Simulation summary

formula, system, functional, remark, single stable charge state of the dopant [e]
rock-salt lead selenide, Mn_{Pb} defect, HSE06, this method missed its lab check, 0.00
galena (lead sulfide), Sr_{Pb} defect, HSE06, this method missed its lab check, 0.00